Calculated properties

Crystal  Space group  Method  Result
Zr2(PO4)2(SO4)  Pc  DFT-HSE06  computed smallest direct band-gap energy Eg,dir 6.31 eV
MgHfN2  R-3m  DD-r2SCANH with spin-orbit coupling  bandgap difference (lowest direct − fundamental, DD-r2SCANH) 1.21 eV